{"compound": "ordered Ga0.5Al0.5S", "space_group": "Pnma", "method": "PET-OMat-S (machine-learned potential)", "remark": "without LO-TO splitting", "maximum zone-center phonon frequency (no LO-TO splitting) [cm⁻¹]": 503}
{"compound": "rutile SnO2", "space_group": "P42/mnm", "method": "GLLB-SC", "calculated Eg [eV]": 3.02, "experiment": "band gap = 3.6 eV (n-type)"}
{"compound": "AlB3SbAs3", "space_group": "Cm", "method": "PET-OMat-S (machine-learned potential)", "Voigt–Reuss–Hill shear modulus [GPa]": 67.36, "aggregate Young's modulus Y (VRH) [GPa]": 163.1, "highest Γ-point phonon frequency of the simulation cell [cm⁻¹]": 633.7, "energy relative to the composition-weighted average of AlB3As4 and AlB3Sb4 in their Cm forms [meV per atom]": 55.61, "ν (Hill average)": 0.210, "Vickers hardness HV from an empirical formula [GPa]": 10.17}
{"compound": "CoNiAg4", "space_group": "P4/mmm", "method": "DFT-LDA", "remark": "doubtful: it includes the strain energy of another functional's geometry", "formation enthalpy [eV per atom]": 0.33}
{"compound": "AlZrIn6", "space_group": "P4/mmm", "method": "HSE06 hybrid DFT", "average DOS within approximately ±0.2 eV of the Fermi level [states/eV per atom]": 0.385}
{"compound": "InSb3SeTe5", "space_group": "R3m", "method": "rVV10", "calculated Eg [eV]": 0.00}
{"compound": "RuIrGa2", "space_group": "Fm-3m", "method": "vdW-DF-C09", "average volume per atom [Å³ per atom]": 13.7}
{"compound": "GaAl3N3P", "space_group": "Amm2", "method": "mBJ", "direction-averaged hole mass mh (harmonic mean) [m₀]": 0.385}
{"compound": "Hf2TiN2", "space_group": "R-3m", "method": "HSE06 hybrid DFT", "remark": "without LO-TO splitting", "maximum zone-center phonon frequency (no LO-TO splitting) [cm⁻¹]": 529}
{"compound": "TiWZn4", "space_group": "F-43m", "method": "HSE06 hybrid DFT", "calculated Eg [eV]": 0.00}
{"compound": "ErPtSb", "space_group": "F-43m", "method": "DFT-LDA", "average DOS within approximately ±0.2 eV of the Fermi level [states/eV per atom]": 5.141, "average Fermi velocity [10⁵ m/s]": 0.358, "spin polarization ratio near the Fermi energy [%]": -96.00, "maximum atom-resolved spin moment [μB]": 2.723}
{"compound": "LaRhSiN", "space_group": "P4/nmm", "method": "PET-OMat-S (machine-learned potential)", "formation enthalpy [eV per atom]": -1.31}
{"compound": "SnGe3O4", "space_group": "P1", "system": "+2.25% biaxial strain in the (001) plane", "method": "r2SCAN+rVV10", "remark": "without LO-TO splitting", "maximum zone-center phonon frequency (no LO-TO splitting) [cm⁻¹]": 586}
{"compound": "MgAgAl4", "space_group": "C2/m", "system": "under biaxial strain of +2.4% in the (001) plane", "method": "r2SCAN meta-GGA", "average volume per atom [Å³ per atom]": 17.4}
{"compound": "La2PbSnO6", "space_group": "R-3", "method": "PBEsol+D3(BJ)", "calculated Eg [eV]": 2.17}
{"compound": "MgHf2C", "space_group": "R3m", "method": "HSE06 hybrid DFT", "average DOS within approximately ±0.2 eV of the Fermi level [states/eV per atom]": 0.441, "average Fermi velocity [10⁵ m/s]": 4.833}
{"compound": "TiIr2In", "space_group": "I4/mmm", "method": "GGA-PBEsol", "calculated Eg [eV]": 0.00}
{"compound": "ordered RbMg0.5Zn0.5F3", "space_group": "Fm-3m", "method": "DFT-LDA", "average volume per atom [Å³ per atom]": 12.8}
{"compound": "TiAlNb2O8", "space_group": "C222", "method": "vdW-DF2", "average DOS within approximately ±0.4 eV of the Fermi level [states/eV per atom]": 0.609}
{"compound": "LiBiOSe", "space_group": "P4/nmm", "system": "under biaxial strain of -1.5% in the (001) plane", "method": "r2SCAN+D3(BJ)", "remark": "without LO-TO splitting", "maximum zone-center phonon frequency (no LO-TO splitting) [cm⁻¹]": 497}
{"compound": "WZ gallium arsenide", "system": "under biaxial strain of -1% in the (11-20) plane", "method": "DFT-LDA", "energy relative to the unstrained structure [meV per atom]": 2.292, "average of the two in-plane principal stresses (tension taken as positive) [GPa]": -1.626}
{"compound": "Zr4PdAu", "space_group": "P4/mmm", "method": "PET-OMat-S (machine-learned potential)", "Voigt–Reuss–Hill shear modulus [GPa]": 39.30, "aggregate Young's modulus Y (VRH) [GPa]": 105.8, "elastic stiffness c11 [GPa]": 172.7, "elastic stiffness c12 [GPa]": 75.87, "elastic stiffness c13 [GPa]": 102.8, "elastic stiffness c33 [GPa]": 124.7}
{"compound": "NbGaN2", "space_group": "P3m1", "method": "GGA-PBEsol", "direction-averaged resistivity scaling figure of merit (ρ0λ) [10⁻¹⁶ Ω m²]": 15.46, "bulk resistivity × MFP, basal plane [10⁻¹⁶ Ω m²]": 15.73, "(ρλ)_c [10⁻¹⁶ Ω m²]": 14.96, "ν (Hill average)": 0.357, "longitudinal wave speed cL in a polycrystal [km/s]": 6.516, "isotropic aggregate VS [km/s]": 3.075}
{"compound": "RhAg4", "space_group": "I4/m", "method": "HSE06 hybrid DFT", "elastic-constant Debye temperature TD [K]": 248.9}
{"compound": "CaLa2O4", "space_group": "Fd-3m", "method": "DFT-LDA", "remark": "doubtful: it includes the strain energy of another functional's geometry", "formation enthalpy [eV per atom]": -3.44}
{"compound": "InAu2Sb", "space_group": "Pm", "system": "-0.75% uniaxial strain along [010]", "method": "GGA-PBEsol", "average volume per atom [Å³ per atom]": 21.4}
{"compound": "LiAgGa2S4", "space_group": "I-42m", "method": "GGA-PBEsol", "electron effective mass m* [m₀]": 0.23}
{"compound": "Cd2Ge", "space_group": "Fm-3m", "method": "HISS", "wavenumber of the lowest-lying optical phonon at the Brillouin zone centre (negative if imaginary) [cm⁻¹]": 102.7}
{"compound": "PtAu5", "space_group": "Cmmm", "method": "AM05", "average volume per atom [Å³ per atom]": 16.8}
{"compound": "CdZn5S4Se2", "space_group": "P3m1", "system": "+3.38% shear strain between [11-20] and [1-100]", "method": "HSE06 hybrid DFT", "wavenumber of the lowest-lying optical phonon at the Brillouin zone centre (negative if imaginary) [cm⁻¹]": 30.52}
{"compound": "YIrP2", "space_group": "I-4m2", "method": "HSE06 hybrid DFT", "bulk modulus K [GPa]": 149}
{"compound": "gamma-germanium nitride", "space_group": "Fd-3m", "method": "GLLB-SC", "calculated Eg [eV]": 3.71}